trigonal BaGaGeH (P3m1, no. 156), V_H[0], 36-atom cell, μi = μi(pure element)
functional: HSE06
remark: doubtful: it includes the strain energy of another functional's geometry
formation energy: 0.66 eV

tetragonal LaFeCoB2 (I-4m2, no. 119), Fe_Co[0], 25-atom cell, μi = μi(pure element)
functional: r²SCAN
formation energy: 0.79 eV

tetragonal Mg2ZrPt3 (P4/mmm, no. 123), Zr_Pt[0] (next to 8 Mg and 4 Pt), 24-atom cell, μi = μi(pure element)
functional: PBEsol
formation energy: 2.87 eV

Zr2Nb2Pd (I4/mmm), neutral Zr vacancy, 25-atom cell, from the pure elements
functional: PBEsol
formation energy: 3.08 eV

tetragonal La8Ge5As (I-4, no. 82), V_Ge[0] (site 1 of 2), 28-atom cell, μi = μi(pure element)
functional: MACE-MPA-0 (machine-learned potential)
formation energy: 2.24 eV

trigonal Na2RhF6 (P-31m, no. 162), Na_i[0], 27-atom cell, μi = μi(pure element)
functional: SevenNet-l3i5+D3(BJ) (machine-learned potential)
formation energy: -4.08 eV

rhombohedral SrNi2TeO6 (R3, no. 146), Cu_i[0], 40-atom cell, μi = μi(pure element)
functional: HSE06
remark: doubtful: it includes the strain energy of another functional's geometry
formation energy: 2.59 eV

trigonal CoNiCu2 (P3m1, no. 156), V_Co[0], 36-atom cell, μi = μi(pure element)
functional: r2SCAN+rVV10
remark: doubtful: it includes the strain energy of another functional's geometry
formation energy: 1.71 eV

CsHPtF6 (C2), neutral F interstitial, 36-atom cell, from the pure elements
functional: HSE06
remark: doubtful: it includes the strain energy of another functional's geometry
formation energy: -0.02 eV

rhombohedral Al7P6As (R3m, no. 160), V_P[0] (site 3 of 6), 56-atom cell, μi = μi(pure element)
functional: AM05
remark: doubtful: it includes the strain energy of another functional's geometry
formation energy: 3.96 eV

rhombohedral ordered In0.5Al0.5Se (R3m, no. 160), O_i[0], 28-atom cell, μi = μi(pure element)
functional: HSE06
remark: doubtful: it includes the strain energy of another functional's geometry
formation energy: -2.18 eV

tetragonal YIr4Ge6 (I-42m, no. 121), H_i[0], 33-atom cell, μi = μi(pure element)
functional: HSE06
remark: doubtful: it includes the strain energy of another functional's geometry
formation energy: 0.90 eV

PdCuZn2 (P4/mmm), neutral Cu-on-Zn antisite, 32-atom cell, from the pure elements
functional: rev-vdW-DF2
remark: doubtful: it includes the strain energy of another functional's geometry
formation energy: 0.23 eV

rhombohedral MgZnSeTe (R3m, no. 160), Se_Te[0], 28-atom cell, μi = μi(pure element)
functional: r2SCAN+rVV10
remark: doubtful: it includes the strain energy of another functional's geometry
formation energy: -0.94 eV

trigonal Hf2PtS6 (P-3m1, no. 164), Hf_Pt[0], 36-atom cell, μi = μi(pure element)
functional: PBEsol
remark: doubtful: it includes the strain energy of another functional's geometry
formation energy: -2.63 eV

orthorhombic GaBNP (Pmc21, no. 26), V_N[0], 32-atom cell, μi = μi(pure element)
functional: r²SCAN
formation energy: 2.85 eV

orthorhombic Ta5W6Mo (Immm, no. 71), Ta_W[0] (next to 1 Mo and 7 Ta), 24-atom cell, μi = μi(pure element)
functional: PBEsol
formation energy: 0.21 eV

triclinic CdHg2ZnTe4 (P1, no. 1), Te_i[0], 32-atom cell, μi = μi(pure element)
functional: HSE06
remark: doubtful: it includes the strain energy of another functional's geometry
formation energy: 1.63 eV

tetragonal Sc2CrPt9 (P4/mmm, no. 123), Pt_Sc[0], 24-atom cell, μi = μi(pure element)
functional: r²SCAN
formation energy: 4.55 eV

orthorhombic TiMoPd6 (Pmm2, no. 25), V_Pd[0] (site 4 of 4), 32-atom cell, μi = μi(pure element)
functional: PET-OMAD-S (machine-learned potential)
formation energy: 2.29 eV

tetragonal Sr2Zn4AlGe3 (P-4m2, no. 115), B_i[0], 30-atom cell, μi = μi(pure element)
functional: r²SCAN
formation energy: 2.06 eV

tetragonal SrAgIn2Sn (I4mm, no. 107), Ag_i[0], 25-atom cell, μi = μi(pure element)
functional: r²SCAN
formation energy: 1.64 eV

tetragonal CaCoGa6 (P4/mmm, no. 123), V_Ca[0], 32-atom cell, μi = μi(pure element)
functional: SevenNet-l3i5 (machine-learned potential)
formation energy: 2.04 eV

cubic Fe2Pd (Fd-3m, no. 227), V_Fe[0], Pd-rich limit, 24-atom supercell
functional: r²SCAN
formation energy: 0.92 eV

monoclinic ordered ZrS1.5Te0.5 (C2/m, no. 12), V_S[0] (site 1 of 3), 36-atom cell, μi = μi(pure element)
functional: HSE06+D3(BJ)
remark: doubtful: it includes the strain energy of another functional's geometry
formation energy: 4.33 eV

tetragonal In4NAs3 (P-4m2, no. 115), V_In[0] (next to 2 N), 32-atom cell, μi = μi(pure element)
functional: PET-OMat-S (machine-learned potential)
formation energy: 3.19 eV

hexagonal Ti4GaAlN2 (P-6m2, no. 187), V_Al[0], 32-atom cell, μi = μi(pure element)
functional: PET-OMat-S (machine-learned potential)
formation energy: 2.77 eV

triclinic Mg5Zn4Al4 (P-1, no. 2), Al_Zn[0], 26-atom cell, μi = μi(pure element)
functional: HSE06
remark: doubtful: it includes the strain energy of another functional's geometry
formation energy: 0.33 eV

monoclinic Pb3CdSnS5 (Cm, no. 8), H_i[0], 30-atom cell, μi = μi(pure element)
functional: PET-MAD-S 1.6 (machine-learned potential)
formation energy: 1.03 eV

tetragonal MgY2Pd3Al4 (P-4m2, no. 115), V_Y[0], 40-atom cell, μi = μi(pure element)
functional: PET-OMAD-S (machine-learned potential)
formation energy: 3.65 eV

orthorhombic Pd6Au5Al (Immm, no. 71), V_Pd[0] (next to 1 Al, 7 Au and 5 Pd), 24-atom cell, μi = μi(pure element)
functional: r2SCAN+SOC
remark: doubtful: it includes the strain energy of another functional's geometry
formation energy: 1.06 eV

hexagonal MoWS2Te2 (P-6m2, no. 187), S_Te[0], 24-atom cell, μi = μi(pure element)
functional: rev-vdW-DF2
formation energy: -1.48 eV